DFT results

scandium gallium aluminum oxide Sc2GaAlO6 [R3], biaxial ε_∥ = +1.5%, (0001) plane by GGA-PBEsol -> lattice strain perpendicular to the (0001) planes -1.185 %
TaNb6N7 [P-6m2], -1.2% biaxial strain in the (0001) plane by GGA-PBE -> lattice strain perpendicular to the (0001) planes 0.459 %